Computed values

1. SiC (F-43m), recoiling C atom, bonded to 4 Si, 184-atom cell at 0 K, kicked along [-0.2 -1 -0.57], 29° from pointing at a bonded neighbour, on a line that passes 0.9 Å from the Si atom 1.6 Å ahead, one trajectory after a recoil of 35.7 eV: HSE06 on r2SCAN geometries (remark: not checked against measurements) stored energy E_stored of the displacement damage after structural relaxation 6.32 eV
2. AlAs (F-43m), recoiling Al atom, bonded to 4 As, 144-atom cell at 0 K, kicked along [0.27 -0.77 1], 48° from pointing at a bonded neighbour, on a line that passes 1.0 Å from the Al atom 3.9 Å ahead, one trajectory after a recoil of 10.9 eV: r²SCAN (remark: not checked against measurements) stored energy E_stored of the displacement damage after structural relaxation 5.43 eV
3. cubic gallium phosphide (GaP) (F-43m), PKA on the P sublattice, 144-atom simulation box at 0 K, one trajectory at recoil energy 17.2 eV, 4 bonded Ga neighbours, knock-on along [0.17 -1 0.01] at 48° to the direction towards one of them, Ga atom 4.2 Å forward along the recoil axis and 1.6 Å off it: PBEsol on r2SCAN geometries (remark: not checked against measurements) stored energy E_stored of the displacement damage after structural relaxation 6.92 eV
4. WS2, recoiling W atom, 2H polytype, bonded to 6 S, 150-atom cell at 0 K, at r2SCAN+rVV10's lattice, kicked about 3° off [-1010], 38° from pointing at a bonded neighbour, on a line that passes 1.5 Å from the S atom 1.9 Å ahead, one trajectory after a recoil of 32.6 eV: RPBE on r2SCAN geometries (remark: not checked against measurements; run without spin, though a magnetic state lies lower) stored energy E_stored of the displacement damage after structural relaxation 10.06 eV
5. disilicon dinitride oxide (Si2N2O), PKA on the N sublattice, sinoite structure, c < b < a, PKA bonded to 3 Si, 200-atom supercell, 0 K, recoil along [-0.82 0.89 1], 38° from the direction to a bonded neighbor, impact parameter 1.0 Å with the O atom 2.5 Å ahead, single trajectory, PKA energy 20.6 eV: HSE06 on r2SCAN geometries (remark: not checked against measurements) stored energy E_stored of the displacement damage after structural relaxation 10.60 eV